DFT results

triclinic LiBrO3·H2O [P1], wavelength: 532; at 532 nm, r2SCAN carried to HSE06's gap by Miller's rule; phase-matched effective d at 532 nm in the best direction 3.71 pm/V; phase-matched d²/n³ at 532 nm 3.445 pm²/V²; powder's d at 532 nm 3.95 pm/V; largest d for like polarisations at 532 nm 8.58 pm/V